- RbYPuCl6 in P-31c, trigonal: r2SCAN+rVV10 E_f -2.5 eV atom⁻¹
- Rb3Y2NpTe6 in C2/m: r2SCAN+rVV10 E_f -1.6 eV atom⁻¹
- C6H6S5 in P21/c, monoclinic: r2SCAN+rVV10 E_f 0.1 eV atom⁻¹
- V2Ni9Ge in P4/mmm, tetragonal: r2SCAN E_f -0.2 eV atom⁻¹
- PdZn2Al6 in Immm, orthorhombic: r2SCAN E_f -0.2 eV atom⁻¹
- Ca2PdSi3 in P6/mmm, hexagonal: r2SCAN E_f -0.7 eV atom⁻¹
- PbMgCdBr6 in P-31c, trigonal: r2SCAN+rVV10 E_f -1.2 eV atom⁻¹
- Mg2IrGe in P63/mmc: r2SCAN E_f -0.5 eV atom⁻¹